Task: estimate the DFT-r2SCAN result for ZrTiNi2Pd2 (space group Cmmm, no. 65) (superlattice period 1 + 1).
Answer: V/N 15 A^3/atom

Task: estimate the DFT-r2SCAN result for MgSc2O (space group R-3m, no. 166).
Answer: V/N 17 A^3/atom